Simulation summary

At the r²SCAN+SOC level, tetragonal CdHg₄SSe₄ in I4̄m2 (remark: doubtful: it includes the strain energy of another functional's geometry) shows a ΔEf of -0.37 eV/atom.
According to MACE-MPA-0+D3(BJ) (machine-learned potential), NaHg2GaO4 in I-42m has a ΔEf of -1.19 eV/atom.
According to r2SCAN meta-GGA, monoclinic Tl₂ZrSe₃ in P2₁/m has a ΔEf of -1.07 eV/atom.
According to HSE06 hybrid DFT, hexagonal La₆AlTe₂ in P6̄2m (remark: doubtful: it includes the strain energy of another functional's geometry) has a ΔEf of -0.89 eV/atom.
According to HSE06 hybrid DFT, Ca3Pt3NiPd2Ge6 in F222 (remark: doubtful: it includes the strain energy of another functional's geometry) has a ΔEf of -0.78 eV/atom.
At the r²SCAN+D3(BJ) level, rhombohedral Ru₃PtGa₄ in R3̄m (remark: doubtful: it includes the strain energy of another functional's geometry) shows a ΔEf of -0.49 eV/atom.
At the r2SCAN meta-GGA level, monoclinic BeHg₂ZnSeTe₃ in Pm shows a ΔEf of -0.39 eV/atom.
At the DFT (PBEsol) level, tetragonal Ga₅PAs₄ in I4̄m2 shows a ΔEf of -0.33 eV/atom.
According to r²SCAN+D3(BJ)-ATM, monoclinic TaW₄S₈Se₂ in Cm has a ΔEf of -0.97 eV/atom.
At the r²SCAN+SOC level, monoclinic IrBiSb in P2₁/c (remark: doubtful: it includes the strain energy of another functional's geometry) shows a ΔEf of -0.21 eV/atom.
According to SevenNet-0 (machine-learned potential), Zr2N2O in I4/mmm has a ΔEf of -2.03 eV/atom.
At the HSE06 hybrid DFT level, tetragonal LaSc₂Ga₂ in I4/mmm (remark: doubtful: it includes the strain energy of another functional's geometry) shows a ΔEf of -0.59 eV/atom.
At the DFT (PBEsol) level, Co2AgCu in I4/mmm shows a ΔEf of 0.36 eV/atom.
At the DFT (PBEsol) level, tetragonal Sr₂AgZn in P4/mmm shows a ΔEf of -0.18 eV/atom.
According to HSE06 hybrid DFT, monoclinic Cu₂HgSnSeS₃ in Cm (remark: doubtful: it includes the strain energy of another functional's geometry) has a ΔEf of -0.39 eV/atom.
At the rMS-RPBEl level, trigonal Hf₂Ti₂SSe₇ in P3m1 (remark: doubtful: it includes the strain energy of another functional's geometry) shows a ΔEf of -1.19 eV/atom.